Calculated properties

Formula, System, Theory, Remark, Result
β-Si3N4(0001) with 6.0 NH2 and 6.0 NH per nm², "N atom (in H7HfIN3Si; bonded to H, Si and Hf) of the adsorbed product of the step Hf-N-H* + SiH2I2 → Hf-N-SiH2I* + HI (earlier: HfCl4 binds at N-H and loses Cl as HCl, then NH3 replaces the grafted group's Cl with NH2, releasing HCl (three times)), coverage 0.67 per nm²", PBEsol ΔSCF on r²SCAN+rVV10 geometries, "its lab check passed, but had no case like this; the product may have lower forms", "N 1s BE (vs. E_vac of the adsorbate-free surface, one-point calibration to experiment) 400.99 eV; N 1s binding energy shift relative to the substrate peak 0.44 eV"
α-cristobalite SiO2(101) with 4.9 single silanols per nm², "N atom (in C6H20HfN3O3Sn; bonded to 2 C and Sn; one of 2 alike) of the adsorbed product of the step Hf-O-H* + Sn(NMe2)4 → Hf-O-Sn(NMe2)3* + HNMe2 (earlier: HfCl4 binds at O-H and loses Cl as HCl, then H2O replaces the grafted group's Cl with OH, releasing HCl (three times)), coverage 0.61 per nm²", PBEsol ΔSCF on r²SCAN+rVV10 geometries, "its lab check passed, but had no case like this; the product may have lower forms", "N 1s BE (vs. E_vac of the adsorbate-free surface, one-point calibration to experiment) 404.24 eV"